With r2SCAN+rVV10, we obtain for Ta2MoSeS5 in Cm a distance between the nearest molybdenum and sulfur atoms of 2.43 Å, a distance between the nearest tantalum and sulfur atoms of 2.45 Å and a distance between the nearest molybdenum and selenium atoms of 2.55 Å.
Calculations on Ti4BN2 in Cmcm with DFT (r2SCAN) yield a distance between the nearest titanium and nitrogen atoms of 2.05 Å and a distance between the nearest titanium and boron atoms of 2.23 Å.
Calculations on Ag2CrF5 in Immm with r2SCAN+U yield a distance between the nearest chromium and fluorine atoms of 1.90 Å and a distance between the nearest silver and fluorine atoms of 2.42 Å.
With r2SCAN+rVV10, we obtain for C2H6KN4O4P in Fdd2 a distance between the nearest nitrogen and hydrogen atoms of 1.01 Å, a distance between the nearest carbon and oxygen atoms of 1.26 Å, a distance between the nearest phosphorus and oxygen atoms of 1.50 Å and a distance between the nearest potassium and oxygen atoms of 2.80 Å.
Calculations on NaCl-type LuS with DFT (r2SCAN) yield a distance between the nearest lutetium and sulfur atoms of 2.68 Å.
Calculations on MgCd4O5 in I4/m with DFT (r2SCAN) yield a distance between the nearest magnesium and oxygen atoms of 2.15 Å and a distance between the nearest cadmium and oxygen atoms of 2.30 Å.
Calculations on cubic Al3Ti with DFT (r2SCAN) yield a distance between the nearest titanium and aluminum atoms of 2.80 Å.
With DFT (r2SCAN), we obtain for CrMgO4 in C2/m a distance between the nearest chromium and oxygen atoms of 1.61 Å and a distance between the nearest magnesium and oxygen atoms of 2.02 Å.